Computed values

1. Zn31GeO16S16 in C2: r2SCANh calculated band gap with spin-orbit coupling 1.73 eV, density 4.87 g/cm³, energy above competing phases 98 meV/atom
2. Ba5SrTa36O96 in C2: DFT-HSE06 calculated band gap with spin-orbit coupling 3.79 eV
3. Ag8PbCd15Ga8S32 in P1: r2SCANh calculated band gap with spin-orbit coupling 1.96 eV, density 4.76 g/cm³, energy above competing phases 11 meV/atom
4. Sr8CaHg7S16 in P-1: HSEsol calculated band gap with spin-orbit coupling 2.80 eV, density 5.34 g/cm³, energy above competing phases 74 meV/atom
5. CuPdS2 in C2/m: DFT-HSE06 calculated band gap with spin-orbit coupling 0.49 eV
6. CaCd7O8 in P-6m2: DFT-HSE06 calculated band gap with spin-orbit coupling 1.32 eV
7. PbHg7Zn8S16 in P1: r2SCANh calculated band gap with spin-orbit coupling 1.44 eV, density 6.00 g/cm³, energy above competing phases 76 meV/atom
8. CaBe8Cd7Sn16P32 in P-4: r2SCANh calculated band gap with spin-orbit coupling 1.66 eV, density 4.35 g/cm³, energy above competing phases 50 meV/atom